Q: What does HSE06@PBE give for the (100) face of monoclinic TaYO4 in P2_1 (slab thickness = 10.2 Å)?
A: The EA is 3.2 eV.